MS-B86bl predicts that Pb7Sn3 (C2/m) has a density of states within about 0.2 eV of the Fermi level of 0.486 states/eV per atom.
LDA predicts that Zr3S2SeTe3 (Cm, #8) (at 6 GPa) has a density of states within about 0.2 eV of the Fermi level of 0.541 states/eV per atom.
MS2 predicts that TaWTi2Si4 (Pmm2, #25) has a density of states within about 0.2 eV of the Fermi level of 0.452 states/eV per atom.
r²SCAN+SOC predicts that CuAu2 (C2/m, #12) has a density of states within about 0.2 eV of the Fermi level of 0.276 states/eV per atom.
AM05 predicts that Rb2CdF6 (Fm-3m, #225) (remark: doubtful: a missing or small moment may come from starting with too little spin, or none) has a density of states within about 0.2 eV of the Fermi level of 1.046 states/eV per atom.
LDA predicts that Pd2Cu3 (C2/m, #12) has a density of states within about 0.2 eV of the Fermi level of 0.327 states/eV per atom.
LDA gives TiMoSb (I4mm, #107) a density of states within about 0.2 eV of the Fermi level of 0.963 states/eV per atom and a mean Fermi velocity of 3.451 10⁵ m/s.
r2SCAN gives IrSi2 (P-62m, #189) (on the lattice of IrGa2) a density of states within about 0.2 eV of the Fermi level of 0.582 states/eV per atom.
r²SCAN+SOC gives TiNb2RuN2 (Imm2) (on the lattice of TiMo2RuN2) a density of states within about 0.2 eV of the Fermi level of 0.435 states/eV per atom.
AM05 gives NiCu (Pmma, #51) a density of states within about 0.2 eV of the Fermi level of 1.288 states/eV per atom and a mean Fermi velocity of 2.044 10⁵ m/s.
HSE03 gives HfLiZn (P-6m2, #187) (on the lattice of HfCuZn) a density of states within about 0.2 eV of the Fermi level of 0.723 states/eV per atom and a mean Fermi velocity of 3.426 10⁵ m/s.
HISS predicts that TiWRu2 (Cmcm, #63) has a density of states within about 0.2 eV of the Fermi level of 0.554 states/eV per atom.
r2SCAN gives Zr3VN4 (Pmm2, #25) a density of states within about 0.2 eV of the Fermi level of 0.479 states/eV per atom.
HSEsol gives Hf4ZnSnC2 (P-6m2, #187) a density of states within about 0.2 eV of the Fermi level of 0.282 states/eV per atom.
r2SCAN gives MoRh (R-3m, #166) a density of states within about 0.2 eV of the Fermi level of 0.879 states/eV per atom, a mean Fermi velocity of 6.187 10⁵ m/s and an energy relative to the Pmma structure of 178.5 meV/atom.
PBEsol gives ordered YSb0.2As0.8 (Immm, #71) a density of states within about 0.2 eV of the Fermi level of 0.133 states/eV per atom, a shear modulus (Hill average) of 49.56 GPa, a Young's modulus (Hill average) of 122.8 GPa, a Poisson's ratio (Hill average) of 0.239, a longitudinal speed of sound in a polycrystal of 4.982 km/s and a transverse speed of sound in a polycrystal of 2.918 km/s.